DFT results

Compound & Symmetry & Case & Method & E − E(Amm2 order, 39% unlike pairs) [meV per atom] \\
\hline
ordered NiP$_{0.5}$As$_{0.5}$ & Amm2 & Amm2-type order, 50% pairs of dissimilar atoms & MACE-MPA-0 (machine-learned potential) & -4.915 \\